Computed values

Compound & Space group & Case & Method & Remark & Volumetric change [%] \\
\hline
chalcopyrite copper gallium selenide & I-42d, #122 & at 2 GPa & DFT-r2SCAN & - & -2.636 \\
NaAlAsH & P6_3mc, #186 & at 9 GPa & DFT-r2SCAN & - & -16.10 \\
RbLi2YCl6 & R-3, #148 & at 2 GPa & DFT-r2SCAN & - & -9.463 \\
Sn3Si5 & R3m & at 4 GPa & DFT-r2SCAN & - & -5.026 \\
CuGaI4 & I-4, #82 & at 0.5 GPa & DFT-HSE06 & - & -6.940 \\
KAgF6 & R-3m, #166 & at 3 GPa & DFT-r2SCAN & doubtful: two programs disagree under PBEsol & -9.262 \\
Mg2STe & P3m1, #156 & at 2 GPa & DFT-r2SCAN & - & -3.961 \\
LaH2Br & R-3m, #166 & at 6 GPa & HSE06+D3 & - & -12.65 \\
AlBN2 & R3m & at 10 GPa & DFT-r2SCAN & - & -3.498 \\
TiMnTe4 & P-3m1 & at 1.5 GPa & r2SCAN+rVV10 & - & -4.427 \\
CaCrO4 & I41/amd & at 5 GPa & DFT-PBEsol & - & -5.388 \\
InGa3Te3S & P3m1 & at 0.5 GPa & r2SCAN+D3(BJ) & - & -1.899 \\
CaZn3SeTe3 & R3m, #160 & at 4 GPa & DFT-r2SCAN & - & -7.362 \\
In2Al3N5 & R3m & at 5 GPa & DFT-r2SCAN & - & -2.678 \\
hexagonal Na3Sb & P63/mmc & at 8 GPa & DFT-HSE06 & - & -20.52 \\
TiSi3C4 & R3m, #160 & at 8 GPa & DFT-r2SCAN & - & -3.527 \\
KBiSe2 & R3m & at 3 GPa & DFT-r2SCAN & - & -6.902 \\
Li2BeSiTe4 & I-4, #82 & at 2 GPa & DFT-r2SCAN & - & -5.278 \\
CuIn2PSe2 & I-4m2, #119 & at 8 GPa & DFT-r2SCAN & - & -9.465 \\
GaAl2PAs2 & P3m1, #156 & at 1 GPa & DFT-r2SCAN & - & -1.223 \\
Au5Sn & R32, #155 & at 10 GPa & DFT-r2SCAN & - & -6.162 \\
SrRh2B2N & I4/mmm, #139 & at 2.5 GPa & DFT-r2SCAN & - & -1.291 \\
Sn3Ge4C & P3m1, #156 & at 6 GPa & DFT-r2SCAN & - & -7.330 \\
chalcopyrite zinc silicon nitride & - & at 2.5 GPa & DFT-r2SCAN & - & -1.097 \\
In2Ga2AsP3 & R3m, #160 & at 0.5 GPa & DFT-r2SCAN & - & -0.722 \\
ScAgSeTe & R-3m, #166 & at 0.5 GPa & DFT-r2SCAN & - & -0.794 \\
Mo3Co3Al2 & R32, #155 & at 8 GPa & DFT-r2SCAN & - & -3.377 \\
Ga2AlPAs2 & I-4m2, #119 & at 2 GPa & DFT-r2SCAN & - & -2.384 \\
lead metastannate & R-3, #148 & at 6 GPa & DFT-r2SCAN & - & -13.71 \\
TbAgTe2 & P-421m & at 1.5 GPa & DFT-PBEsol & - & -3.585 \\
LiBSe2 & I-42d, #122 & at 3 GPa & DFT-r2SCAN & - & -4.570 \\
GeSiCSn & P3m1, #156 & at 15 GPa & DFT-r2SCAN & - & -10.88 \\